Simulation summary

[PET-OMat, by heating in classical dynamics] Ca2Fe3O8 [No. 5], temperature: 800: lowest temperature at which the thermally averaged structure changes symmetry on heating in MD with a foundation-model potential = 575 K
[PET-MAD, by heating in classical dynamics] BaHfLaO6Sc [No. 146], temperature: 2400: lowest temperature at which the thermally averaged structure changes symmetry on heating in MD with a foundation-model potential = 525 K